organosilicate glass (SiCOH) with two methyl groups to three Si (modelled as Si27C18O45H54), reaction Si-CH3 + H2O → Si-OH + CH4 of one molecule with one Si-CH3 bond, at one 1.83 Å bond picked for a low transition state, with the attacked Si bonded to 3 O and 1 C, and the leaving C to 3 H and 1 Si at angles of 110°, 111° and 113° to the bond | r2SCAN+rVV10 (remark: this method missed its lab check on reaction energies; the glass is a bond-switching model) | ΔG$_{rxn}$ (25 °C, gas-phase byproduct, each gas at 1 bar): -1.27 eV | ΔG$_{rxn}$ (400 °C, gas-phase byproduct, each gas at 1 bar): -1.19 eV | ΔG$_{rxn}$ (900 °C, gas-phase byproduct, each gas at 1 bar): -1.08 eV
amorphous Si$_{36}$N$_{22}$C$_{28}$H$_{54}$ (SiCN:H, [H] = 39 at.%), reaction Si-N + HBr → Si-Br + H-N of one molecule with one Si-N bond, at one 1.76 Å bond picked for a low transition state, with the attacked Si bonded to 1 H, 1 N and 2 C, and the leaving N to 3 Si at angles of 112° and 128° to the bond | r2SCAN+rVV10 (remark: this method missed its lab check on reaction energies; the glass is a bond-switching model) | reaction free energy (25 °C, 1 bar of each gas): 0.55 eV | reaction free energy (400 °C, 1 bar of each gas): 1.14 eV | reaction free energy (900 °C, 1 bar of each gas): 1.90 eV